Simulation summary

Calculations on the (01-15) surface of eta-Hf3N2 [R-3m] with r2SCAN meta-GGA (remark: on (01−15), with the saddle 0.15 eV below the gas) yield a r2SCAN E_act for surface dissociation of H₂ (gas-phase initial state) of 0 eV.

Calculations on the (001) surface plane of Mg₃ZrCd₄ [P4/mmm, #123] with r2SCAN meta-GGA (remark: on the Mg side of (001), next to Mg) yield a r2SCAN E_act for surface dissociation of H₂ (gas-phase initial state) of 1.059 eV, a final-state energy for H₂ dissociation onto adjacent sites (r2SCAN) of -0.21 eV and a r2SCAN transition-state energy for H₂ dissociation of 1.06 eV.

With r2SCAN meta-GGA, we obtain for the (103) surface plane of ZrTa₂C₃ [Immm, #71] (remark: on (103), next to C and Ta) a r2SCAN E_act for surface dissociation of H₂ (gas-phase initial state) of 0.483 eV, an energy barrier for H₂ dissociation from the molecularly adsorbed state (r²SCAN) of 0.65 eV, a r2SCAN transition-state energy for H₂ dissociation of 0.48 eV and a final-state energy for H₂ dissociation onto adjacent sites (r2SCAN) of 0.17 eV.

Calculations on the (010) surface plane of Sc₃TaN₄ [Cmmm, #65] with r2SCAN meta-GGA (remark: on the ScTaN2 side of (010), next to Ta) yield a r2SCAN E_act for surface dissociation of H₂ (gas-phase initial state) of 0.496 eV, an energy barrier for H₂ dissociation from the molecularly adsorbed state (r²SCAN) of 0.62 eV and a r2SCAN transition-state energy for H₂ dissociation of 0.50 eV.